Computed values

crystal & symmetry & system & functional & remark & result & experiment \\
\hline
SiCO4 & Cc & (010) surface, 11.7 Å film & PBE & - & mean distance to the nearest neighbour 1.393 Å; distance between the film's outermost nuclei 10.27 Å; shortest distance between two atoms 1.196 Å & - \\
In2GaN3 & C2/m & neutral In vacancy, under +2.25% of biaxial strain in the (10-10) plane ({211} on the underlying cubic axes), 24-atom cell & LDA & doubtful: the cells may differ in a second way, such as a distortion that only some of them made, so their differences needn't come from the stated change & calculated widest gap near the Fermi level 0.503 eV & - \\
4H-SiC & P63mc & (10-10) surface, 10.7 Å film, hydrogen-capped & WC & doubtful: it includes the strain energy of another functional's geometry & surface energy relative to the bulk and H2 molecules -0.006 J/m² & - \\
Cd2SeTe (11-20) surface & R3m & 4.5 Å film & HSE06@PBE & - & electron affinity 3.48 eV & - \\
CdInAlS4 & - & neutral vacant sulfur site (Va_S) (next to 3 Cd and 1 In) in a sheet, 28-atom cell & HSE06@PBE & doubtful & electron affinity 3.66 eV & - \\
TiO2(B) & C2/m & (100) surface, 17.3 Å film & HSE06 & - & electron affinity 4.06 eV & TiO2 (rutile, P42/mnm): electron affinity = 4 eV (single crystal, vacuum-reduced n-type, derived using Au work function 4.9 eV, Au Schottky barrier height) \\
ZrHfGeSiO8 & Pmmm & - & B3LYP & doubtful: it includes the strain energy of another functional's geometry & energy of mixing from ZrGe2SiO8 and ZrHf2SiO8 in the Pmmm structure 29.70 meV/atom & - \\
SbSeI & Pnma & neutral antisite iodine on the selenium sublattice (I_Se), 24-atom cell, from the pure elements & PBE+D3(BJ) & - & formation energy 0.78 eV & - \\
AlIn2Ga9N12 & P31m & - & PET-OMat-S+D3(BJ) (machine-learned potential) & - & shear modulus (Hill average) 97.62 GPa; Young's modulus (Hill average) 245.3 GPa; highest zone-centre vibration of the computed cell 746.3 cm⁻¹; energy of mixing from InGa3N4 and AlGa3N4 in the P3m1 structure -9.403 meV/atom; Poisson's ratio (Hill average) 0.256; Vickers hardness (empirical estimate) 14.74 GPa & - \\
SnC & P63mc & neutral vacant tin site (Va_Sn) (site 1 of 2), 32-atom cell, C-rich & PBEsol & doubtful & formation energy 7.74 eV & - \\
InGaAl2Sb4 & Pmm2 & neutral vacant antimony site (Va_Sb) (next to 2 Al and 2 In), 32-atom cell & PBEsol & - & mean outward shift of the defect site's first shell of neighbours -0.293 Å; largest shift of a host atom 0.719 Å & - \\
Cd3HgSe4 & P3m1 & Au substituting for Cd (site 1 of 3), 1 in 12 & PBEsol & - & lattice constant a 4.295 Å; lattice constant c 14.12 Å; mean distance from the doped site to its 4 nearest neighbours 2.562 Å; change in volume per atom -0.863 % & - \\
AlSb & P3m1 & germanium-on-aluminum substitution (Ge_Al), 1 in 18 & PBEsol & - & lattice constant a 4.359 Å; lattice constant c 7.150 Å; mean distance from the doped site to its 4 nearest neighbours 2.717 Å; change in volume per atom 0.307 % & - \\
TiAlN2 & P3m1 & (11-20) surface, 4.7 Å film & PBEsol & - & density of states within about 0.2 eV of the Fermi level 0.442 states/eV per atom & - \\
RbAu3O2 & P-3m1 & - & PBE & - & lattice constant a 6.126 Å; lattice constant c 4.959 Å & - \\
TiVC2 & P4/mmm & neutral C vacancy (next to 4 Ti and 2 V), 32-atom cell & r²SCAN & - & density of states within about 0.4 eV of the Fermi level 0.384 states/eV per atom & - \\